Task: estimate the r2SCAN result for MgAl2Si6O16 in P1, no. 1.
Answer: hole eff. mass (20° from ab-plane normal) 3.0 m0 and hole eff. mass (19° from a) 28 m0